Simulation summary

* RhCo3Ni4Al8 (P4/mmm), -1.2% strain applied along the [001] axis: DFT (PBEsol) theoretical band-gap energy 0.0 eV